[rev-vdW-DF2] Ta(CH3)2Cl adsorbed on the N-terminated (10-11) surface of ε-TaN: shortest adsorbate-to-substrate Ta–N bond distance = 2.08 angstrom, shortest Ta-Ta bond length at the adsorbate/surface interface = 2.88 angstrom, shortest adsorbate-to-substrate C–Ta bond distance = 2.36 angstrom, shortest adsorbate-to-substrate H–Ta bond distance = 2.10 angstrom, intra-adsorbate Ta–C bond length = 2.30 angstrom, intra-adsorbate C–H bond length = 1.14 angstrom